First-principles data

* Σ21 coincidence site lattice (4-21)[11-2] symmetric tilt boundary in face-centred cubic Au: GGA-PBEsol (remark: not checked against measurements) work of separation of the interface 1.98 J/m2
* Σ21 coincidence site lattice (541)[-111] symmetric tilt boundary in face-centred cubic Cu: r²SCAN (remark: not checked against measurements) work of separation of the interface 2.90 J/m2
* symmetric Σ17 (223) tilt boundary about [1-10] in diamond-structured Ge: r²SCAN (remark: not checked against measurements; a lower structure may exist; may not be converged; may depend on the cell's size) work of separation of the interface 1.96 J/m2
* [1-100]-tilt (22-47) symmetric grain boundary in hexagonal close-packed ruthenium: RPBE (remark: not checked against measurements) work of separation of the interface 4.10 J/m2
* Σ21 (541)[-111] symmetric tilt grain boundary in bcc Mo: RPBE (remark: not checked against measurements) work of separation of the interface 3.84 J/m2
* Σ = 3 asymmetrical [1-10] tilt boundary (774)/(558) in b.c.c. tungsten: RPBE (remark: not checked against measurements) work of separation of the interface 4.60 J/m2
* the Σ51 (772)[1-10] symmetric tilt grain boundary in bcc Ta: RPBE (remark: not checked against measurements; may depend on the cell's size) work of separation of the interface 3.63 J/m2
* Σ39 (111) twist grain boundary in fcc Ir: r²SCAN (remark: not checked against measurements) work of separation of the interface 4.16 J/m2